Calculated properties

BiIn2MoO8 [Cmmm, No. 65] / DFT-r2SCAN / CIE L*: 50 / CIELAB a*: 1 / CIELAB yellow-blue coordinate b*: -8 / CIE 1976 a,b chroma: 8
Cr2B [Pnma] / DFT-r2SCAN / CIE L*: 78 / CIELAB a*: 0.00 / CIELAB yellow-blue coordinate b*: 0.00 / CIE 1976 a,b chroma: 1
Ca6Au5Bi [Cmmm, No. 65] / DFT-r2SCAN / CIE L*: 82 / CIELAB a*: 0.00 / CIELAB yellow-blue coordinate b*: 11 / CIE 1976 a,b chroma: 11
DyNiAl2 [Cmcm, No. 63] / DFT-r2SCAN / CIE L*: 78 / CIELAB a*: -1 / CIELAB yellow-blue coordinate b*: 2 / CIE 1976 a,b chroma: 3
Sr2CuAu6Si [R-3m] / DFT-r2SCAN / CIE L*: 78 / CIELAB a*: 6 / CIELAB yellow-blue coordinate b*: 0.00 / CIE 1976 a,b chroma: 6
Rh5In3 [Cmmm, No. 65] / DFT-r2SCAN / CIE L*: 80 / CIELAB a*: 3 / CIELAB yellow-blue coordinate b*: 3 / CIE 1976 a,b chroma: 4
RuPd3Al4 [P4/mmm, No. 123] / DFT-r2SCAN / CIE L*: 77 / CIELAB a*: -4 / CIELAB yellow-blue coordinate b*: 19 / CIE 1976 a,b chroma: 19
Ca3YAu4 [Im-3m, No. 229] / DFT-r2SCAN / CIE L*: 70 / CIELAB a*: 21 / CIELAB yellow-blue coordinate b*: 1 / CIE 1976 a,b chroma: 21